First-principles data

r2SCAN run on trigonal NiCo2Si3 (P-3m1), (11-20) surface plane, 7.8 Å film finished: average nearest-neighbor distance = 2.323 Å, slab thickness between the outermost nuclei = 5.997 Å, minimum atomic pair distance r_min = 2.273 Å